{"compound": "AgInSn", "space_group": "F-43m", "system": "Ga_In defect, 1 in 8", "method": "DFT (LDA)", "remark": "doubtful", "DOS within ~0.4 eV of EF [states/eV per atom]": 0.362}
{"compound": "(001) Ti2In surface", "space_group": "Cmcm", "system": "12.0 Å film", "method": "r2SCAN+SOC", "DOS within ~0.2 eV of EF [states/eV per atom]": 1.346}
{"compound": "MoTe2", "space_group": "P-6m2", "system": "sheet, 4 layers", "method": "rVV10", "direction-averaged hole mass mh (harmonic mean) [m_0]": 0.707}
{"compound": "Pb2Sn2SeTe3", "space_group": "C2/m", "system": "(100) surface, 14.5 Å film", "method": "hybrid DFT (HSE06)", "calculated smallest valence-to-conduction band gap at the same k-point [eV]": 1.165}
{"compound": "BaGa2Al4", "system": "(110) film, about 9 Å thick (on the ordered crystal's own axes), with Si for the outermost Ga", "method": "DFT-PBEsol", "remark": "doubtful", "DOS within ~0.2 eV of EF [states/eV per atom]": 0.274}
{"compound": "HgZn4S3Te2", "space_group": "Cm", "method": "DFT (r2SCAN)", "average electron effective mass [m_0]": 0.13}
{"compound": "NpTe", "space_group": "Fm-3m", "method": "OFR2", "remark": "doubtful: it includes the strain energy of another functional's geometry", "formation energy from the elements [eV per atom]": -0.6}
{"compound": "Hf2Zr2S7Se", "space_group": "Cm", "method": "HSE12", "calculated bandgap [eV]": 1.9}
{"compound": "(10-10) Hf3Co2Zn3 surface", "space_group": "P-62m", "system": "17.4 Å film", "method": "MACE-MPA-0 (machine-learned potential)", "surface energy γ [J/m2]": 2.1}
{"compound": "(001) Sc2Ta3C4 surface", "space_group": "C2/m", "system": "20.6 Å film", "method": "DFT-PBEsol", "calculated bandgap [eV]": 0.0}
{"compound": "V7Rh", "space_group": "Im-3m", "method": "HSEsol", "DOS within ~0.4 eV of EF [states/eV per atom]": 0.896}
{"compound": "Rb2AsSnH", "space_group": "P21/m", "method": "DFT-PBEsol", "formation energy from the elements [eV per atom]": -0.3}
{"compound": "Hf3Ir2CuAl3", "space_group": "P31m", "system": "In_Ir defect, 1 in 6", "method": "DFT (r2SCAN)", "unit-cell edge length a [Å]": 7.127, "c [Å]": 3.479, "average nearest-neighbor distance at the 9-coordinate dopant site [Å]": 2.895, "atomic volume change ΔΩ/Ω0 [%]": 2.366}
{"compound": "In3GaP4", "space_group": "I-42m", "system": "neutral Cu_i defect, 32-atom cell, from the pure elements", "method": "SevenNet-0 (machine-learned potential)", "formation energy E_f [eV]": 0.9}
{"compound": "Sc2Se", "space_group": "P63/mmc", "system": "Ta substituting for Sc, 1 in 16", "method": "DFT-PBEsol", "substitution energy E_sub [eV]": 1.3}
{"compound": "MgCdSTe", "space_group": "R3m", "system": "Ag_Cd defect (next to 1 S and 3 Te), 1 in 8", "method": "DFT (LDA)", "remark": "doubtful", "M_tot per cell [μB]": 0.357, "maximum site-projected spin moment [μB]": 0.042}
{"compound": "Pt2Se3Te", "space_group": "P3m1", "system": "neutral Pt_Te defect (site 2 of 2), 36-atom cell, from the pure elements", "method": "rVV10", "formation energy E_f [eV]": 0.9}
{"compound": "(010) Tl2HgSe2 surface", "space_group": "Pbam", "system": "17.1 Å film", "method": "DFT (r2SCAN)", "mean nearest-neighbor separation [Å]": 2.709, "vertical distance between the film's topmost and bottommost nuclei [Å]": 15.65, "shortest nearest-neighbor distance [Å]": 2.438}
{"compound": "(11-20) GdGa2 surface", "space_group": "P6/mmm", "system": "8.4 Å film", "method": "HSE12s", "net spin moment [Bohr magnetons per atom]": 2.5}
{"compound": "Sr2AuGe3", "space_group": "Fmmm", "system": "Pb_Ge defect (site 2 of 2), 1 in 12", "method": "DFT-PBEsol", "substitution energy E_sub [eV]": 0.9}
{"compound": "Hf3Zr3FeSn2", "space_group": "P-62m", "method": "DFT-PBEsol", "formation energy from the elements [eV per atom]": -0.4}
{"compound": "RbSc5Te7Se", "space_group": "Cm", "method": "SOGGA", "remark": "doubtful: it includes the strain energy of another functional's geometry", "formation energy from the elements [eV per atom]": -1.3}
{"compound": "La4Y2O9", "space_group": "Cm", "system": "neutral La vacancy (site 1 of 4), 30-atom cell", "method": "r2SCAN+D3(BJ)-ATM", "M_tot per cell [μB]": 3, "maximum site-projected spin moment [μB]": 0.685}
{"compound": "Ti3Te5", "space_group": "P-1", "system": "neutral V_Ti defect (site 4 of 4), 32-atom cell", "method": "BEEF-vdW", "DOS within ~0.4 eV of EF [states/eV per atom]": 0.692}
{"compound": "In3Ga5Sb8", "space_group": "P3m1", "system": "neutral V_In defect (site 3 of 3), 48-atom cell", "method": "DFT (r2SCAN)", "remark": "doubtful: the moment doesn't fit the electron count, so bands are partly filled on this k-mesh", "M_tot per cell [μB]": 0.558, "maximum site-projected spin moment [μB]": 0.132}
{"compound": "(110) Sc5ZrAu4 surface", "space_group": "P4/mmm", "system": "7.0 Å film", "method": "hybrid DFT (HSE06)", "calculated bandgap [eV]": 0.0}
{"compound": "Mg6ZnGa", "space_group": "Amm2", "system": "neutral Zn vacancy, 32-atom cell, from the pure elements", "method": "MS0", "remark": "doubtful: it includes the strain energy of another functional's geometry", "formation energy E_f [eV]": 1.0}
{"compound": "(110) Hf2VPt surface", "space_group": "P4/mmm", "system": "4.6 Å film", "method": "DFT (r2SCAN)", "mean nearest-neighbor separation [Å]": 2.603, "vertical distance between the film's topmost and bottommost nuclei [Å]": 2.551, "shortest nearest-neighbor distance [Å]": 2.569}
{"compound": "Ba3Zr2PbO9", "space_group": "P-3m1", "method": "MACE-MPA-0 (machine-learned potential)", "atomic volume [Å3/atom]": 16}
{"compound": "Hg2SSe", "space_group": "I-42d", "system": "(110) surface, 8.5 Å film", "method": "PBEsol+D3(BJ)", "calculated bandgap [eV]": 0.7}
{"compound": "CoAlSi", "space_group": "F-43m", "system": "neutral Co_Al defect, 24-atom cell", "method": "DFT-PBEsol", "DOS within ~0.4 eV of EF [states/eV per atom]": 0.598}
{"compound": "(100) TaNb3C2 surface", "space_group": "Pmn21", "system": "9.2 Å film", "method": "DFT (LDA)", "DOS within ~0.2 eV of EF [states/eV per atom]": 0.577}